{"formula": "Ni2O(SO4)", "sg": "C2/m", "xc": "r²SCAN+U", "average Bader volume of Ni [Å^3]": 10.1, "average Bader volume of S [Å^3]": 3.5, "average Bader volume of O [Å^3]": 14.3}
{"formula": "Zr6PdGa", "sg": "Pm-3", "xc": "DFT (r2SCAN)", "average Bader volume of Zr [Å^3]": 18.7, "average Bader volume of Pd [Å^3]": 27.1, "average Bader volume of Ga [Å^3]": 25.1}
{"formula": "CdZn4Se5", "sg": "R3m", "xc": "DFT (r2SCAN)", "average Bader volume of Cd [Å^3]": 21.1, "average Bader volume of Zn [Å^3]": 14.9, "average Bader volume of Se [Å^3]": 31.6}
{"formula": "Ti2FeRh5B2", "sg": "P4/mbm", "xc": "DFT (r2SCAN)", "average Bader volume of Ti [Å^3]": 9.7, "average Bader volume of Fe [Å^3]": 10.5, "average Bader volume of Rh [Å^3]": 16.3, "average Bader volume of B [Å^3]": 7.1}
{"formula": "Co2RhGa3", "sg": "P4/mmm", "xc": "DFT (r2SCAN)", "average Bader volume of Co [Å^3]": 12.0, "average Bader volume of Rh [Å^3]": 16.0, "average Bader volume of Ga [Å^3]": 11.2}
{"formula": "CsHg2Np3Cl12", "sg": "C2/m", "xc": "r²SCAN+U", "average Bader volume of Cs [Å^3]": 34.8, "average Bader volume of Hg [Å^3]": 40.9, "average Bader volume of Np [Å^3]": 20.1, "average Bader volume of Cl [Å^3]": 34.4}
{"formula": "MgRhAuZn", "sg": "F-43m", "xc": "DFT (r2SCAN)", "average Bader volume of Mg [Å^3]": 5.1, "average Bader volume of Rh [Å^3]": 20.2, "average Bader volume of Au [Å^3]": 22.7, "average Bader volume of Zn [Å^3]": 11.7}
{"formula": "YRu4As12", "sg": "Im-3", "xc": "DFT (r2SCAN)", "average Bader volume of Y [Å^3]": 16.3, "average Bader volume of Ru [Å^3]": 16.5, "average Bader volume of As [Å^3]": 18.9}